First-principles data

With hybrid DFT (HSE06), we obtain for K2S2O8 in P-1 a calculated least direct gap of 6.79 eV, a density of 2.29 g/cm³ and an energy above competing phases of 81 meV/atom. As measured, K2S2O8 (P-1) has a density of 2477 kg/m³ (triclinic, 298 K).

Calculations on SrLaBr5 in P63/m with DFT (r2SCAN) yield a density of 4.70 g/cm³, an energy above competing phases of 14 meV/atom and a cohesive energy of 4.11 eV/atom.